At the HISS level, a Si dangling bond (backed by two Si and one O) with Sb in place of the Si near the interface of HfO2 on Si(001) (0.5 Å into the Si from interface 1, the upper (001) face of Si against HfO2) (remark: one site in one model; shallow levels aren't counted) shows a charge state stable for all Fermi levels in the Si band gap of 0.00 e.

At the r2SCAN meta-GGA level, O_i in the interfacial region of Si4O5N2 on Si(001) (0.5 Å into the amorphous Si4O5N2 from interface 2, bonded to 2 Si at charge 0) (remark: one site in one model; shallow levels aren't counted; the defect moves or rebonds away from this site) shows a charge state stable for all Fermi levels in the Si band gap of 0.00 e.

According to HSE06 hybrid DFT, V_O near the SiO2/Si(001) interface, model 3 (2.7 Å into the amorphous SiO2 from interface 1, at a site bonded to 2 Si) (remark: one site in one model; shallow levels aren't counted) has a charge state stable for all Fermi levels in the Si band gap of 0.00 e.

At the r2SCAN meta-GGA level, near-interface O vacancy in HfSiO4/Si(001) (0.4 Å into the amorphous HfSiO4 from interface 1, the upper (001) face of Si against HfSiO4, at a site bonded to 1 Hf + 1 Si) (remark: one site in one model; shallow levels aren't counted) shows a charge state stable for all Fermi levels in the Si band gap of 0.00 e.